First-principles data

| formula | space group | functional | remark | energy of formation [eV/atom] |
|---|---|---|---|---|
| Ba₂SbTaO₆ | No. 123 | PBEsol | - | -2.52 |
| TiCrS₂ | No. 164 | PBEsol | doubtful: it includes the strain energy of another functional's geometry | -1.02 |
| Mn₃InN | No. 221 | PET-OMat-S (machine-learned potential) | - | -0.20 |
| TaWCu6 | P-6m2 | optB88-vdW | doubtful: it includes the strain energy of another functional's geometry | 0.31 |
| Ag6SiCrO8 | R3 | PBEsol | doubtful: it includes the strain energy of another functional's geometry | -0.94 |
| Pb₂CGe | No. 156 | r2SCAN+D3(BJ) | - | 1.00 |
| Ag2CoSn | Fm-3m | PBEsol | - | 0.34 |
| NbSbI | No. 156 | LDA | - | -0.28 |